Task: estimate the DFT-r2SCAN result for BaPtSi3 in I4mm.
Answer: shear modulus 59 GPa and Young's modulus 146 GPa

Q: What does r²SCAN+rVV10 give for the (0 4 3) surface of BrI2La in Cmcm (remark: perhaps lowered by a distortion)?
A: The surface energy is 0.1 J/m².

Task: estimate the DFT-r2SCAN result for Al23GdO48Si6 in Pm.
Answer: energy of formation -3.2 eV per atom

Task: estimate the r²SCAN+D4 result for S2Si5 in P-4m2.
Answer: bulk modulus 39 GPa

Q: What does DFT-HSE06 give for Ca3Mg3TlIn2Si3SbAs2 in P31m?
A: The calculated band gap is 0.6 eV.

Q: What does DFT-r2SCAN give for RuTaTe4 in C2/m?
A: The shear modulus is 12 GPa and the Young's modulus is 30 GPa.

Q: What does DFT-r2SCAN give for Hf18Si19 in P-4m2?
A: The density is 9.90 g/cm³, the energy above competing phases is 43 meV/atom, the cohesive energy is 6.28 eV/atom and the states at Fermi level is 0.23 per eV per atom.

Q: What does r²SCAN+U give for Cr2CuKO4 in P-3m1?
A: The energy of formation is -1.9 eV per atom.

Task: estimate the DFT-r2SCAN result for YBi3O6 in Im-3m.
Answer: shear modulus 37 GPa and Young's modulus 100 GPa

Task: estimate the DFT-HSE06 result for Ca9La2O12 in P-3m1.
Answer: volume 15 Å³ per atom

Q: What does r²SCAN+rVV10 give for the (01-12) surface of CuLuO2 in R-3m (against: GaAs)?
A: The semilocal ionisation energy is 4.86 eV and the semilocal electron affinity is 2.20 eV.

Task: estimate the DFT-HSE06 result for AgGeH3I3P in Cc.
Answer: energy of formation -0.2 eV per atom